First-principles data

formula  symmetry  expt.  functional  remark  result
BO12Sb3W2  P1, #1  -  r²SCAN  -  ΔHf -1.9 eV/atom
AlCuLi  P-62m, #189  -  PBEsol, at 300 K with vibrations  -  PBEsol volume at 300 K including vibrational effects 13.83 Å^3/atom
H2O3V  Ima2, #46  -  r2SCAN+rVV10  -  cell volume per atom 8 Å^3/atom
LiN3NbTi  Imm2, #44  -  r²SCAN  -  cell volume per atom 10 Å^3/atom
Cu2Ho2Rh  P4/mbm, #127  -  r²SCAN  -  mass density 10.06 g/cm³; energy relative to the most stable decomposition products 178 meV atom⁻¹; electronic DOS g(EF) 0.63 per eV per atom
Pt2Pb  I4/mmm  -  r2SCAN+rVV10  -  cell volume per atom 20 Å^3/atom
GeNTi2  P6_3/mmc, #194  -  r²SCAN  -  phonon-limited resistivity at 300 K along the most conductive direction (r2SCAN) 15.57 μΩ·cm; r2SCAN electrical resistivity anisotropy ratio (max/min) 2.69; phonon-limited resistivity at 77 K from the Ziman formula (r2SCAN) 2.08 μΩ·cm; phonon-limited (1/ρ)(dρ/dT) at T = 300 K from r2SCAN 0.416 % per K; Drude mean free time of electrons at 300 K from the r2SCAN functional 9.1 fs; unscreened plasma frequency ωp from the r²SCAN functional 5.21 eV
KNaO3Sn2  P1, #1  -  a switching path (energies and Berry phases in PBEsol)  -  ideal switching field 58.8 MV/cm
Be3Co  Pm-3m, #221  -  r²SCAN  -  magnetic moment 0.0 μ_B/atom
In5PdPr  P4/mmm, #123  -  a learned potential, quasi-harmonic to first order, on a structure that the potential relaxed and DFT didn't  -  MLIP-predicted c-axis CTE at 300 K 17.4 ppm/°C
Na2Tl2SiSe4  P21  -  r2SCAN+rVV10  -  mean refractive index change per unit pressure 64.34 10⁻³ per GPa; highest AO figure of merit for longitudinal acoustic waves 246.38 10⁻¹⁵ s³/kg; Brillouin figure (n⁷p²/ρv)_max 2336 10⁻⁹ m² s/kg
Br5PtRhSe  P-1, #2  -  r2SCAN+rVV10  -  m*_DOS,e 1.71 m0; m*e along the lightest axis 0.52 m0; heaviest principal electron mass 4.28 m0; energy of the next band above the CBM at the same k-point, relative to the CBM 0.27 eV; density of states effective mass of holes mdh 2.61 m0; minimum eigenvalue of the hole effective-mass tensor 1.10 m0
SeSn  Pnma, #62  density = 6.179 g/cm³  vdW-DF-cx  -  mass density 6.31 g/cm³; energy relative to the most stable decomposition products -88 meV atom⁻¹; electronic DOS g(EF) 0.01 per eV per atom
RhTi3  Pm-3n, #223  -  r2SCAN+rVV10  the magnetic order is undecided  magnetic moment 0.1 μ_B/atom
SrPb2AuO6  Cmmm  -  r2SCAN, from the Fermi surface  -  ⟨ωp⟩ 2.27 eV
layered perovskite LaO7RbTa2  -  -  r²SCAN  -  magnetic moment 0.0 μ_B/atom